Simulation summary

According to DFT (r2SCAN), tetragonal BaMgPdSn2 (I-4m2, No. 119) has a plasma frequency ωp of 4.40 eV, an RMS Fermi velocity of 7.21 ×10⁵ m/s, a product of electrical resistivity ρ and carrier mean free path λ of 18.8 ×10⁻¹⁶ Ω m², a lowest free-carrier plasma energy of 4.23 eV, a largest principal plasma frequency of 4.70 eV and a ρλ along the most favorable axis of 17.1 ×10⁻¹⁶ Ω m².